DFT results

Ta(NtBu)(NEt2)3 adsorbed on bare rutile TiO2(110), undissociated, 0.65 molecules/nm² | r2SCAN+rVV10 (remark: at best metastable, as a reacted form is lower in r2SCAN+rVV10) | shortest bond from adsorbate H to surface Ti: 2.27 Å | largest change in Ta-N bond length on adsorption: 0.045 Å | largest change in C-H bond length on adsorption: 0.029 Å | largest change in C-N bond length on adsorption: -0.018 Å